Task: estimate the r2SCAN+rVV10 result for the reaction MoCl5 → MoCl4* + Cl* (dissociative adsorption) on bare Ru(0001) (1.01 nm² cell) (remark: this method missed its lab check on barriers; other bonds change too).
Answer: reverse barrier 0.65 eV

Task: estimate the r2SCAN+rVV10 result for a Ga dangling bond back-bonded to three N atoms near the Si3N4/GaN(1-100) interface (0.7 Å into the GaN from interface 1, total charge 0, reaction: Ga• + H2 → Ga-H + H) (remark: one path at one site in one model; the end was held apart, and is no minimum; a doubtful saddle; no saddle lies above both ends; not checked against measurements).
Answer: reverse barrier 0.00 eV

Q: What does RPBE give for a Si dangling bond (backed by two C and one N) near the interface of nitrided SiO2 on 4H-SiC(11-20) (0.6 Å into the 4H-SiC from interface 1, total charge 0, reaction: Si-H + HF → Si-F + H2) (remark: one path at one site in one model; the products have a lower arrangement; not checked against measurements)?
A: The reverse barrier is 1.64 eV and the reaction energy (final less initial state) is -0.53 eV.

Task: estimate the hybrid DFT (HSE06) result for a Si dangling bond (backed by two Si and one O) near the interface of HfO2/SiO2 on Si(001) (0.5 Å into the Si from interface 4, the lower (001) face of Si against SiO2, total charge 0, reaction: Si-H → bare Si + H on a nearby anion) (remark: one path at one site in one model; the products have a lower arrangement; this method missed its lab check).
Answer: reverse barrier 0.05 eV and reaction energy (final less initial state) 2.60 eV